{"formula": "cubic SrSnO₃", "sg": "Pm3̄m", "xc": "AM05", "Voigt–Reuss–Hill shear modulus [GPa]": 99.52, "E_VRH [GPa]": 244.2, "single-crystal elastic constant C11 [GPa]": 307.2, "single-crystal elastic constant C12 [GPa]": 69.82, "single-crystal elastic constant C44 [GPa]": 88.46, "isotropic Poisson ratio (VRH)": 0.227}
{"formula": "Co1 Ga1 Hf1 Ni1", "sg": "F4̄3m", "xc": "PET-OMat-S (machine-learned potential)", "Voigt–Reuss–Hill shear modulus [GPa]": 41.46, "E_VRH [GPa]": 114.4, "single-crystal elastic constant C11 [GPa]": 187.1, "single-crystal elastic constant C12 [GPa]": 145.2, "single-crystal elastic constant C44 [GPa]": 65.25, "isotropic Poisson ratio (VRH)": 0.380}
{"formula": "Fe1 Pt2 Ti1", "sg": "I4/mmm", "xc": "EAM (force field)", "Voigt–Reuss–Hill shear modulus [GPa]": 62.49, "E_VRH [GPa]": 171.3, "single-crystal elastic constant C11 [GPa]": 261.4, "single-crystal elastic constant C12 [GPa]": 194.7, "single-crystal elastic constant C13 [GPa]": 199.0, "single-crystal elastic constant C33 [GPa]": 284.5}
{"formula": "Hf4TiN4", "sg": "I4/m", "xc": "PET-MAD-S 1.6 (machine-learned potential)", "Voigt–Reuss–Hill shear modulus [GPa]": 139.3, "E_VRH [GPa]": 342.7, "single-crystal elastic constant C11 [GPa]": 404.0, "single-crystal elastic constant C12 [GPa]": 132.6, "single-crystal elastic constant C13 [GPa]": 81.29, "single-crystal elastic constant C33 [GPa]": 508.8}